| crystal | symmetry | theory | total magnetic moment per atom [μB per atom] |
|---|---|---|---|
| Rh2As | Fm-3m | r2SCAN | 0.00 |